When Ca4SiO2 [Amm2, No. 38] is calculated with r2SCAN meta-GGA, the ΔHf is -2.05 eV/atom.
When LiAlB4C4 [P21/c] is calculated with r2SCAN meta-GGA, the theoretical density is 2.49 g/cm^3, the ΔE vs. competing phases is 38 meV atom⁻¹ and the cohesive energy per atom is 6.23 eV/atom.
We ran r2SCAN with spin-orbit coupling on BiAuRb2 [Cmcm, No. 63] and found that its spin splitting at the top of the valence band with the r2SCAN meta-GGA is 0.000 meV, its coefficient of the k-linear term in the valence-band-edge spin splitting calculated with r2SCAN is 0.00 eV Å, its Rashba-like share of the spin pattern at the top of the valence band (r2SCAN meta-GGA) is 0.00 %, its r²SCAN spin-splitting energy ΔE at the CBM is 0.000 meV and its linear-in-k spin-splitting parameter of the conduction band edge from r²SCAN is 0.00 eV Å.
When Sr3O2(SO4) [P21/c] is calculated with r2SCAN meta-GGA, the cell volume per atom is 15.6 Å^3/atom.